free-standing (100) slab of polar orthorhombic (Pca21) ZrO2 with 6 cation layers, polar axis c, 1×2 cell, bare, doped with 1 Ba for Zr and 1 O vacancy per 51 Å² cell, dopants in the middle layers
functional: LDA on r²SCAN+rVV10 geometries
remark: not checked against measurements
solution energy (taking up rock-salt BaO and giving off monoclinic ZrO2): 1.216 eV per Ba
magnitude of the change on doping in the vacuum-level step: 0.75 eV

free-standing (100) slab of polar orthorhombic (Pca21) HfO2 with 6 cation layers, polar axis c, 1×2 cell, bare, doped with 1 Ba for Hf and 1 O vacancy per 51 Å² cell, dopants in the outermost cation layer
functional: r²SCAN+rVV10
remark: not checked against measurements; the doped film is only metastable
solution energy (taking up rock-salt BaO and giving off monoclinic HfO2): -1.352 eV per Ba
change on doping in the vacuum-level step (face near the dopants minus far face): -1.96 eV